DFT results

| Crystal | System | Functional | Remark | ΔE, separated reactants → separated products [eV] |
|---|---|---|---|---|
| amorphous HfO2 film surface with an areal OH density of 6.7/nm² | reaction O-H* + HfCpCl3 → O-Hf(C5H5)Cl2* + HCl (HfCpCl3 = trichloro(cyclopentadienyl)hafnium) at a full inhibitor layer of butanethiol (bound by BuSH + OH* → C4H9S* + H2O; 3.3 per nm²), A = 1.19 nm² per cell | rev-vdW-DF2//r²SCAN+rVV10 | not checked against measurements; one patch of a glass that a learned potential made | -0.17 |